an optimally tuned hybrid with spin-orbit coupling predicts that barium tetragermanate-type BaSi4O9 (space group P321, no. 150) has a theoretical band gap of 8.21 eV.
r²SCAN gives NaRuAs (space group P4/nmm, no. 129) a theoretical band gap of 0.00 eV.